Calculated properties

Hf2TiS6 in #12 by r²SCAN+rVV10 (remark: without LO-TO splitting) -> top optical phonon 347 cm⁻¹
BeAl2Te3Se in #1, under uniaxial strain of +3% in the [100] direction by HSE06 -> theoretical band gap 2.45 eV